Computed values

| formula | symmetry | case | method | remark | ΔE_f [eV atom⁻¹] | experiment |
|---|---|---|---|---|---|---|
| YCoRuGe2 | I-4m2 | - | HSE06 hybrid DFT | doubtful: it includes the strain energy of another functional's geometry | -0.6 | - |
| LuNaO2 | R-3m | - | MACE-MPA-0 (machine-learned potential) | - | -3.0 | - |
| Ba2Ir2O9Sr2 | P-3m1 | - | MACE-MPA-0 (machine-learned potential) | - | -2.0 | - |
| B2Ca2Ru4SiSn3 | I4mm | - | BEEF-vdW | doubtful: it includes the strain energy of another functional's geometry | -0.3 | - |
| Cd3MgN8Ti4 | P1 | - | r2SCAN meta-GGA | - | -1.1 | - |
| As8CdLa4Zn | I-42m | - | r2SCAN meta-GGA | - | -1.1 | - |
| Al4Au8Ca3Sr | Imm2 | - | DFT-LDA | doubtful: it includes the strain energy of another functional's geometry | -0.7 | - |
| HfLi2Na2O4 | C2/m | - | r2SCAN meta-GGA | - | -2.6 | - |
| Al4MoRh6W | I4/mmm | - | DFT-LDA | - | -0.8 | - |
| aluminium selenide | P3m1 | - | rVV10 | - | -0.8 | Al2Se3 (phase not stated): formation enthalpy -129 kcal/mol (298 K) |
| Ba2Lu4O9Sr | R32 | - | SevenNet-l3i5 (machine-learned potential) | - | -3.3 | - |
| Mg6SSe5 | C2/m | - | r2SCAN meta-GGA | - | -1.5 | - |
| Au7PtTi | Imm2 | - | HSE06 hybrid DFT | - | -0.1 | - |
| Sc3S2 | R-3c | - | DFT (PBEsol) | - | -1.6 | - |
| AsP | C2/m | 2D form, 1 layer thick | r2SCAN+D3(BJ) | - | 0.1 | - |
| OSiSr3 | Imma | - | DFT (PBEsol) | - | -1.4 | - |
| nickel aluminum oxide spinel | - | - | r2SCAN meta-GGA | - | -2.6 | formation enthalpy -1915.9 kJ/mol (298 K) |
| BiC2InNb4 | P-6m2 | - | DFT-LDA | doubtful: it includes the strain energy of another functional's geometry | -0.4 | - |
| Sn3Ge3Si | Cm | - | PET-MAD-S 1.6 (machine-learned potential) | - | 0.1 | - |
| OSeSr2 | Cmcm | - | r2SCAN meta-GGA | - | -2.6 | - |
| Te8V9 | P1 | - | DFT-LDA | doubtful: it includes the strain energy of another functional's geometry | -0.3 | - |
| Br4I2K2Ta | I4/mmm | - | DFT-LDA | - | -1.4 | - |
| Al3Ga5N4P4 | P1 | - | PET-MAD-S 1.6 (machine-learned potential) | - | -0.6 | - |
| Rb2MnHgCl6 | Fm-3m | - | HSE06 hybrid DFT | not the ground state | -1.5 | - |